{"formula": "tetragonal TiSn2O4", "sg": "P42/mbc", "xc": "r2SCAN", "E_f [eV atom⁻¹]": -2.2}
{"formula": "RaGe4O9", "sg": "P-6c2", "xc": "HSE06", "E_f [eV atom⁻¹]": -2.0}
{"formula": "monoclinic Zn4In5RhV2O18", "sg": "C2/m", "xc": "HSE06", "E_f [eV atom⁻¹]": -1.7}
{"formula": "Sr3V3Mo4S14F3", "sg": "Pm", "case": "no spin", "xc": "r2SCAN", "E_f [eV atom⁻¹]": -1.7}
{"formula": "trigonal InGeTe3", "sg": "P-31m", "xc": "r2SCAN+rVV10", "E_f [eV atom⁻¹]": -0.3}
{"formula": "orthorhombic CeTiN2", "sg": "Pnma", "xc": "r2SCAN", "E_f [eV atom⁻¹]": -1.8}
{"formula": "zinc-blende GeC", "sg": "F-43m", "xc": "HSE06", "E_f [eV atom⁻¹]": 0.4}
{"formula": "orthorhombic Mn3TaO8", "sg": "Cmmm", "xc": "HSE06", "E_f [eV atom⁻¹]": -2.0}
{"formula": "monoclinic As2Te2Se", "sg": "C2/m", "xc": "r2SCAN+D4", "E_f [eV atom⁻¹]": -0.1}
{"formula": "monoclinic KFeAlH6", "sg": "C2/m", "xc": "r2SCAN+rVV10", "E_f [eV atom⁻¹]": -0.2}
{"formula": "rhombohedral barium thorate (BaThO3)", "sg": "R3c", "xc": "HSE06", "E_f [eV atom⁻¹]": -3.4}
{"formula": "Zr9O2N4", "sg": "P-3c1", "xc": "r2SCAN", "E_f [eV atom⁻¹]": -1.8}
{"formula": "tetragonal NaZn2InTe4", "sg": "I-42m", "xc": "HSE06", "E_f [eV atom⁻¹]": -0.6}
{"formula": "tetragonal Ta2Fe4ZnSi", "sg": "P4/mmm", "xc": "r2SCAN+rVV10", "E_f [eV atom⁻¹]": -0.2}
{"formula": "rhombohedral CaNiOs3Sb12", "sg": "R-3", "xc": "r2SCAN", "E_f [eV atom⁻¹]": -0.2}
{"formula": "rhombohedral Rh2Sn3S3", "sg": "R-3", "xc": "r2SCAN+rVV10", "E_f [eV atom⁻¹]": -0.7}
{"formula": "tetragonal CoNiGe4", "sg": "P4/mmm", "xc": "r2SCAN", "E_f [eV atom⁻¹]": -0.1}
{"formula": "rhombohedral CsAgTe", "sg": "R3m", "xc": "r2SCAN+rVV10", "E_f [eV atom⁻¹]": -0.7}
{"formula": "tetragonal Nb17Mo14O16", "sg": "P4/mmm", "case": "no spin", "xc": "r2SCAN", "E_f [eV atom⁻¹]": -1.5}
{"formula": "rhombohedral NbAl5", "sg": "R32", "xc": "PBEsol", "E_f [eV atom⁻¹]": -0.2}
{"formula": "orthorhombic Fe2RuTe3Se3", "sg": "Pmn21", "xc": "r2SCAN+rVV10", "E_f [eV atom⁻¹]": -0.3}
{"formula": "rhombohedral Cs2LaS2", "sg": "R-3m", "xc": "vdW-DF3-opt2", "E_f [eV atom⁻¹]": -1.6}
{"formula": "AlB2-type calcium disilicide", "xc": "r2SCAN", "E_f [eV atom⁻¹]": -0.3, "experimental value": "CaSi2 (R-3m): formation enthalpy -151 kJ/mol"}
{"formula": "tetragonal PbHfV2O8", "sg": "I-4", "xc": "r2SCAN+U", "E_f [eV atom⁻¹]": -2.5}
{"formula": "rhombohedral BaLaScZrO6", "sg": "R3", "xc": "r2SCAN", "E_f [eV atom⁻¹]": -3.7}
{"formula": "MoRuP2", "sg": "P63/mmc", "xc": "r2SCAN", "E_f [eV atom⁻¹]": -0.6}
{"formula": "orthorhombic PdPb", "sg": "Pnma", "xc": "r2SCAN", "E_f [eV atom⁻¹]": -0.3}
{"formula": "orthorhombic WReRu", "sg": "Cmcm", "xc": "r2SCAN", "E_f [eV atom⁻¹]": 0.1}
{"formula": "tetragonal Hf3Zr3Cu2Au", "sg": "I4mm", "xc": "r2SCAN", "E_f [eV atom⁻¹]": -0.2}
{"formula": "trigonal LiYMg2Cd4Te8", "sg": "P-3m1", "xc": "r2SCAN+rVV10", "E_f [eV atom⁻¹]": -0.9}
{"formula": "Ba2CdSe3", "sg": "Pnma", "xc": "r2SCAN+rVV10", "E_f [eV atom⁻¹]": -1.9}
{"formula": "NaCl-type calcium telluride", "xc": "HSE06", "E_f [eV atom⁻¹]": -1.8, "experimental value": "formation enthalpy -263.6 kJ/mol, or -1.366 eV/atom (B1, 298.15 K)"}